compound & space group & theory & bulk modulus K [GPa] \\
\hline
Zr$_{2}$Pt$_{3}$Ga$_{2}$ & P6$_{3}$/mmc & DFT-PBE & 162 \\